Computed values

Crystal	Space group	System	Method	Remark	Result
amorphous Ga2O3	-	O atom (bonded to 3 Ga; 1.85 Å from the defect) at an O vacancy (charge +2; the missing O was bonded to 3 Ga; nearest metals Ga at 1.6 Å, Ga at 2.5 Å, Ga at 2.7 Å, Ga at 3.2 Å and Ga at 3.3 Å)	HSE06 on r²SCAN geometries	such values missed their lab check; a learned potential made the glass	quadrupole coupling C_Q of ¹⁷O 7.89 MHz
MgO	Fm-3m	Ag on Mg's site, charge +1, spin 1, about Oh symmetry, nucleus: Mg with 6 O at 2.06 to 2.11 Å, 4.25 Å from the atom with the most spin, mean of 6 alike	PBEsol on HSE06 geometries	-	quadrupole coupling eQVzz/h of ²⁵Mg 0.93 MHz; net spin on the atom (in its Voronoi cell) 0.009 electrons